We ran ωB97M-V/SMD//B3LYP-D4 on the H3PO4-induced splitting of the Si–N bond in a water-solvated silicon nitride cluster (Si(NH2)2F-NHSiH3) (4 further explicit waters, etchant at 1 mol/L, associative path) (remark: this method missed its lab check) and found that its electronic energy of the post-reactive complex measured from the reactants at infinite separation is -170.7 kJ/mol.